Simulation summary

surface step chd* → cyclo[CH2CHCHCHCHCH]* + H* on the Ru(0001) surface carrying 11.8 preadsorbed F per nm², 1.02 nm² cell, chd: 1,3-cyclohexadiene
functional: harmonic transition-state theory on rev-vdW-DF2
remark: this method missed its lab check on clean surfaces' barriers; the barrier may be too low, as DFT didn't follow the whole path; any barrier to entering the layer is left out; may be too fast, as any rise to the separated fragments isn't counted
log10 of the reactive sticking coefficient at 300 °C, neglecting site blocking by the layer: -0.1